{"compound": "rock-salt NbC", "space_group": "No. 225", "system": "+1% biaxial strain in the (001) plane", "method": "PBE", "in-plane ρλ product [10⁻¹⁶ Ω m²]": 7.297, "c-axis resistivity scaling figure of merit (ρ0λ) [10⁻¹⁶ Ω m²]": 7.318, "energy difference ΔE with respect to the unstrained lattice [meV/atom]": 4.921, "mean in-plane normal stress in the tension-positive convention [GPa]": 6.973}
{"compound": "rock-salt SrS", "method": "GW (G0W0 from PBE)", "computed electronic band gap [eV]": 3.80, "experiment": "band gap 4.3 eV (rock salt, indirect)"}
{"compound": "SrPd", "space_group": "Cmcm", "method": "LDA", "ΔHf [eV per atom]": -0.57}
{"compound": "GaAl3N2As2", "space_group": "No. 115", "method": "WC", "ΔHf [eV per atom]": -0.43}
{"compound": "AlBPSb", "space_group": "No. 156", "system": "at 12 GPa", "method": "PET-MAD-S 1.6 (machine-learned potential)", "average κL at room temperature [W/(m·K)]": 91.90, "phonon thermal conductivity perpendicular to the c-axis at room temperature [W/(m·K)]": 106.3, "κL along the c axis at room temperature [W/(m·K)]": 63.05, "orientation-averaged phonon thermal conductivity at room temperature for isotopically pure material [W/(m·K)]": 95.86}
{"compound": "RhIrAgCu", "space_group": "P3m1", "method": "PBEsol", "bulk modulus K [GPa]": 215}
{"compound": "rock-salt VC", "space_group": "Fm-3m", "method": "r2SCAN", "electronic density of states near the Fermi level (within about 0.2 eV) [states/eV per atom]": 0.545, "average vF [10⁵ m/s]": 4.848}
{"compound": "InAlN2", "space_group": "R3m", "method": "PET-OMAD-S+D3(BJ) (machine-learned potential)", "volume [A^3/atom]": 12.7}